First-principles data

| formula | space group | method | electrons per atom (filled shells, W 5d) | band centre from the valence band top (filled shells, W 5d) [eV] | electrons per atom (filled shells, Te 5s) | band centre from the valence band top (filled shells, Te 5s) [eV] | electrons per atom (filled shells, Te 5p) | band centre from the valence band top (filled shells, Te 5p) [eV] |
|---|---|---|---|---|---|---|---|---|
| WTeO6 | P21/c, No. 14 | DFT-r2SCAN | 3.0 | -4.42 | 0.6 | -10.04 | 1.1 | -6.07 |